Calculated properties

1. BaCa4Cd (P4/mmm), -3% biaxial strain in the (001) plane: AM05 lowest ω_opt(Γ) (< 0 if imaginary) 37.71 1/cm
2. Al3Ru (Pm-3n): TM mean atomic volume 14.3 Å^3/atom
3. ordered NbAs0.5P0.5 (Imm2): DFT (PBEsol) (remark: doubtful) bulk resistivity at room temperature 24.2 μΩ·cm
4. NiPt (R-3m), -0.5% biaxial strain in the (11-20) plane: SevenNet-l3i5 (machine-learned potential) (remark: without LO-TO splitting) maximum zone-center phonon frequency (no LO-TO splitting) 273 1/cm